Si in No. 227, interstitial beryllium atom at a 90° Shockley partial dislocation, Burgers vector 1/6⟨112⟩, line along ⟨110⟩, glide plane (111), core structure: glide set, with the single-period reconstruction, one defect per 15.4 Å of line
functional: r²SCAN
distance from Be to its nearest atom (in the bulk, charge +1): 2.29 Å
Löwdin charge of Be (in the bulk, charge +1): 1.52 e
Hirshfeld moment of Be (in the bulk, charge +1): 0.21 μB